DFT results

[optB88-vdW] AlGaO3 (R-3), (10-11) surface plane, 12.1 Å film: electron affinity = 4.56 eV
[PBEsol] theta-aluminium oxide, (1 0 0) surface plane, 17.2 Å film: E_vac − E_VBM = 6.87 eV
[SCAN] Al2NP (P3m1), substitutional silicon impurity at the phosphorus site (SiP), 1 in 9 (remark: doubtful: it includes the strain energy of another functional's geometry): energy of substitution = 2.74 eV
[PBEsol] Sc2GaAlO6 (R3): calculated maximum bandgap in the neighbourhood of the Fermi energy = 4.791 eV, calculated HOMO-LUMO gap = 4.791 eV
[PBE] MoSi2, (100) film, about 8 Å thick, with V for the outermost Mo: average DOS within approximately ±0.2 eV of the Fermi level = 0.611 states/eV per atom, spin polarisation in the vicinity of the Fermi level = 6.61 %, highest spin moment of any atom = 1.019 Bohr magnetons
[HSE06] rock-salt lead(II) telluride (Fm-3m), (0 0 1) surface plane, 16.4 Å film: E_vac − E_VBM = 4.94 eV [measured: PbTe (Fm-3m): ionisation energy 4.9 eV (photoemission threshold)]
[PBE] TiZrHf2O8 (Pm), neutral vacant oxygen site (VO) (next to 1 Hf and 2 Zr), 24-atom cell, from the pure elements (remark: doubtful: it includes the strain energy of another functional's geometry): E_form = 5.64 eV
[SevenNet-0 (machine-learned potential)] OsSb2 (Pnnm), (100) surface, 11.9 Å film: surface energy per unit area = 1.59 J/m2
[LDA] elemental silicon-I, (1 1 1) surface plane, 6.3 Å film, hydrogen-capped: electron affinity = 3.72 eV
[PBE] Al6NbTa (C2/m), (0 1 0) surface plane, 7.7 Å film: surface energy per unit area = 2.00 J/m2
[MACE-MPA-0 (machine-learned potential)] Zn2Mg3O5 (C2/m): lowest zone-center optical phonon frequency (negative if imaginary) = 120.8 cm⁻¹
[LDA] RbGaF4 (I-4m2), (100) surface, 11.1 Å film: surface energy per unit area = 0.08 J/m2
[LDA] SnSi5Ge6 (P3m1), Bi substituting for Sn, 1 in 4 (remark: doubtful: it includes the strain energy of another functional's geometry): energy of substitution = 0.88 eV
[RPBE] MgLi5 (P-62m), (10-10) surface plane, 18.3 Å film: average DOS within approximately ±0.2 eV of the Fermi level = 0.485 states/eV per atom
[SevenNet-0 (machine-learned potential)] PtTiGe (R3m), neutral oxygen interstitial (O_{i}), under -0.5% of biaxial strain in the (111) plane, 24-atom cell, from the pure elements: E_form = -0.18 eV
[PBE0] Bi2Sb2SeTe5 (P1): calculated band gap Eg = 0.98 eV